First-principles data

zinc-blende ZnS in F-43m, interstitial Ti, in the growth that favours it most, with chemical potentials relative to the elements of -1.35 eV for Ti by r2SCAN with HSE06 band edges (remark: a lower state may be missing; not checked against measurements) -> formation energy at the VBM for charge state +2 -0.42 eV, formation energy at the VBM for charge state +1 1.36 eV, energy of defect formation with the Fermi level at the gap centre 2.96 eV
ZrSiO4 in I41/amd, Li on Si's site, with the pure elements as reservoirs by hybrid DFT (HSE06) (remark: not converged with the cell's size; not checked against measurements) -> formation energy at the VBM for charge state +3 5.66 eV
ordered Mg$_{0.5}$Zn$_{0.5}$Se in P$\bar{4}$m2, Sc at the Zn position, an ordered alloy, in the growth that favours it most, with chemical potentials relative to the elements of -2.46 eV for Sc and 0 eV for Zn by r2SCAN+rVV10 with HSE06 band edges + a polaron self-interaction correction (remark: not checked against measurements) -> formation energy at the VBM for charge state 0 1.42 eV
ordered Ga$_{0.875}$Al$_{0.125}$As in F$\bar{4}$3m, Bi at the Ga position, an ordered alloy, on the 4a site with 4 As neighbours at a mean 2.46 Å, in the growth that favours it most, with chemical potentials relative to the elements of 0 eV for Bi and -0.85 eV for Ga by r2SCAN with HSE06 band edges (remark: not checked against measurements) -> formation energy at the VBM for charge state +2 0.67 eV, formation energy at the VBM for charge state +1 0.96 eV, formation energy at the VBM for charge state 0 1.79 eV, formation energy at the VBM for charge state -1 3.89 eV, energy of defect formation with the Fermi level at the gap centre 1.70 eV
rock-salt PbSe, Cu interstitial, in the growth that favours it most, with chemical potentials relative to the elements of 0 eV for Cu by r2SCAN+rVV10 with HSE06 band edges (remark: a lower state may be missing; not checked against measurements) -> formation energy at the VBM for charge state +1 0.51 eV, energy of defect formation with the Fermi level at the gap centre 0.87 eV
tetragonal BaTiO$_{3}$ in P4mm, Sr at the Ti position, in the growth that favours it most, with chemical potentials relative to the elements of -5.08 eV for Sr and -8.88 eV for Ti by r2SCAN with HSE06 band edges (remark: the perfect host is probably unstable at 0 K; not checked against measurements) -> formation energy at the VBM for charge state 0 3.43 eV, formation energy at the VBM for charge state -2 4.73 eV, energy of defect formation with the Fermi level at the gap centre 1.42 eV
1T-HfS$_{2}$ in P$\bar{3}$m1, Pd at the Hf position, in the growth that favours it most, with chemical potentials relative to the elements of -0.79 eV for Pd and -5.1 eV for Hf by r2SCAN+rVV10 with HSE06 band edges (remark: a lower state may be missing; not checked against measurements) -> formation energy at the VBM for charge state -1 2.26 eV, formation energy at the VBM for charge state -2 3.83 eV
alpha-quartz GeO$_{2}$, Pb at the Ge position, in the growth that favours it most, with chemical potentials relative to the elements of -1.85 eV for Pb and -3.08 eV for Ge by r2SCAN with HSE06 band edges + a polaron self-interaction correction (remark: not converged with the cell's size; not checked against measurements) -> formation energy at the VBM for charge state +1 1.24 eV
Pb2ZrTiO6 in R3m, Gd on Pb's site, on the 3a site with 9 O neighbours at a mean 2.77 Å, in the growth that favours it most, with chemical potentials relative to the elements of -5.88 eV for Gd and 0 eV for Pb by r2SCAN with HSE06 band edges (remark: the guest's 4f shell is frozen; not checked against measurements) -> formation energy at the VBM for charge state +1 -1.62 eV, energy of defect formation with the Fermi level at the gap centre 0.32 eV
ferroelectric LiNbO$_{3}$ in R3c, Pd at the Li position, in the growth that favours it most, with chemical potentials relative to the elements of 0 eV for Pd and -3.2 eV for Li by r2SCAN with HSE06 band edges (remark: not checked against measurements) -> formation energy at the VBM for charge state +3 -6.70 eV, formation energy at the VBM for charge state +2 -4.06 eV, formation energy at the VBM for charge state +1 -1.48 eV, formation energy at the VBM for charge state 0 2.07 eV, formation energy at the VBM for charge state -1 5.54 eV, energy of defect formation with the Fermi level at the gap centre 0.85 eV
BiSbTe$_{3}$ in P2/m, P interstitial, an ordered alloy, in the growth that favours it most, with chemical potentials relative to the elements of 0 eV for P by r2SCAN+rVV10 with HSE06 band edges (remark: an unsure finite-size correction; a lower state may be missing; not checked against measurements) -> formation energy at the VBM for charge state +3 1.22 eV, formation energy at the VBM for charge state +2 1.66 eV, formation energy at the VBM for charge state +1 1.89 eV, formation energy at the VBM for charge state 0 2.06 eV, formation energy at the VBM for charge state -1 2.25 eV, formation energy at the VBM for charge state -3 3.98 eV
Al$_{7}$BN$_{8}$ in Cm, W at the B position, an ordered alloy, in the growth that favours it most, with chemical potentials relative to the elements of 0 eV for W and -1.72 eV for B by r2SCAN with HSE06 band edges (remark: the host itself is unstable; the chemical potentials are unsure; not checked against measurements) -> formation energy at the VBM for charge state +2 -4.22 eV, formation energy at the VBM for charge state +1 -2.16 eV, formation energy at the VBM for charge state 0 1.60 eV, formation energy at the VBM for charge state -1 5.87 eV, formation energy at the VBM for charge state -2 11.13 eV, energy of defect formation with the Fermi level at the gap centre 0.39 eV
rutile SnO$_{2}$ in P4$_{2}$/mnm, As at the O position, with the pure elements as reservoirs by hybrid DFT (HSE06) (remark: not checked against measurements) -> formation energy at the VBM for charge state +3 -0.14 eV
GaAl7N8 in Cm, interstitial Au, an ordered alloy, with the pure elements as reservoirs by hybrid DFT (HSE06) (remark: a lower state may be missing; not converged with the cell's size; not checked against measurements) -> formation energy at the VBM for charge state -1 14.26 eV
luzonite Ga$_{0.75}$Al$_{0.25}$As in P$\bar{4}$3m, Se at the As position, an ordered alloy, in the growth that favours it most, with chemical potentials relative to the elements of -1.45 eV for Se and -0.9 eV for As by r2SCAN with HSE06 band edges (remark: not checked against measurements) -> formation energy at the VBM for charge state +1 -0.43 eV, formation energy at the VBM for charge state -1 3.44 eV, energy of defect formation with the Fermi level at the gap centre 0.41 eV
trigonal Te, Co interstitial, in the growth that favours it most, with chemical potentials relative to the elements of -0.62 eV for Co by r2SCAN+rVV10 with HSE06 band edges (remark: an unsure finite-size correction; a lower state may be missing; not checked against measurements) -> formation energy at the VBM for charge state +1 1.11 eV, formation energy at the VBM for charge state 0 1.66 eV, formation energy at the VBM for charge state -1 2.34 eV, energy of defect formation with the Fermi level at the gap centre 1.42 eV
MgZn3Se4 in P-43m, Er on Zn's site, an ordered alloy, in the growth that favours it most, with chemical potentials relative to the elements of -2.82 eV for Er and 0 eV for Zn by r2SCAN with HSE06 band edges + a hydrogenic model with r2SCAN's band mass (remark: the guest's 4f shell is frozen; not checked against measurements) -> formation energy at the VBM for charge state 0 2.08 eV
ordered In$_{0.5}$Al$_{0.5}$P in P$\bar{4}$m2, Ce at the Al position, in the growth that favours it most, with chemical potentials relative to the elements of -3.47 eV for Ce and -1.4 eV for Al by r2SCAN with HSE06 band edges (remark: not checked against measurements) -> formation energy at the VBM for charge state +1 1.79 eV, formation energy at the VBM for charge state 0 2.15 eV, formation energy at the VBM for charge state -1 4.54 eV, energy of defect formation with the Fermi level at the gap centre 2.15 eV
B-Nb2O5 in C2/c, N on O's site, on the 8f site with 2 Nb neighbours at a mean 1.94 Å, in the growth that favours it most, with chemical potentials relative to the elements of -1.03 eV for N and -3.19 eV for O by r2SCAN with HSE06 band edges (remark: not checked against measurements) -> formation energy at the VBM for charge state +5 -7.91 eV, formation energy at the VBM for charge state +4 -5.68 eV, formation energy at the VBM for charge state +2 -1.73 eV, formation energy at the VBM for charge state 0 2.86 eV, formation energy at the VBM for charge state -1 4.66 eV
α-quartz SiO$_{2}$, B at the Si position, in the growth that favours it most, with chemical potentials relative to the elements of -4.7 eV for B and -6.86 eV for Si by r2SCAN with HSE06 band edges + a polaron self-interaction correction (remark: not checked against measurements) -> formation energy at the VBM for charge state 0 1.48 eV
ordered Ga$_{0.75}$Al$_{0.25}$P in P$\bar{4}$3m, Si at the P position, an ordered alloy, in the growth that favours it most, with chemical potentials relative to the elements of 0 eV for Si and -1.05 eV for P by r2SCAN with HSE06 band edges (remark: not converged with the cell's size; not checked against measurements) -> formation energy at the VBM for charge state 0 1.53 eV
monoclinic Ga$_{2}$O$_{3}$, Fe at the Ga position, on the 4i site with 6 O neighbours at a mean 2.00 Å, with the pure elements as reservoirs by hybrid DFT (HSE06) (remark: a hybrid suits this metal reservoir poorly; not checked against measurements) -> formation energy at the VBM for charge state +2 -0.27 eV
c-BAs, Li at the B position, in the growth that favours it most, with chemical potentials relative to the elements of -1.27 eV for Li and -0.24 eV for B by r2SCAN with HSE06 band edges (remark: the defect may not keep this charge in a larger cell; not checked against measurements) -> formation energy at the VBM for charge state +2 3.87 eV
ordered Mg$_{0.125}$Zn$_{0.875}$Se in F$\bar{4}$3m, Er at the Mg position, an ordered alloy, in the growth that favours it most, with chemical potentials relative to the elements of -2.82 eV for Er and -1.24 eV for Mg by r2SCAN with HSE06 band edges (remark: the guest's 4f shell is frozen; not checked against measurements) -> formation energy at the VBM for charge state +1 -0.39 eV, formation energy at the VBM for charge state -1 5.22 eV, energy of defect formation with the Fermi level at the gap centre 0.86 eV